First-principles data

r2SCAN+D3(BJ) predicts that SrMg2As2O8 in R-3 has a volume of 11.9 Å³ per atom.

BEEF-vdW gives Y2TeSe in R3m (-0.75% uniaxial strain along [11-20]) a volume of 26.8 Å³ per atom.

DFT-r2SCAN gives trigonal Na₃IF₂ in P3̄m1, trigonal a volume of 18.5 Å³ per atom.

DFT-HSE06 predicts that arsenopyrite-type iridium dinitride has a volume of 9.0 Å³ per atom.